HfO4Zr (No. 7), Hf vacancy, long-range-ordered alloy / r2SCAN (remark: v_Hf can rearrange into a lower defect) / (4-/2-) level relative to the valence band maximum: 1.07 eV
B2BiO6Sc (No. 148), Sc vacancy, in the growth limit that most favours this defect / r2SCAN with HSE06 band edges / formation energy (charge +1, Fermi level at VBM): 5.11 eV / formation energy (charge -1, Fermi level at VBM): 6.74 eV / formation energy (charge -3, Fermi level at VBM): 8.60 eV
(100) Ge3SiTi4 surface (No. 11), top layer 2 Ti, then 2 Ge / r2SCAN / outward displacement of the outermost Ti atoms relative to the slab centre: -0.23 angstrom
(110) GaGd3O6 surface (No. 36), top layer O, then Gd, O and Ga / r2SCAN / local magnetic moment of the topmost Gd atoms: 6.78 Bohr magnetons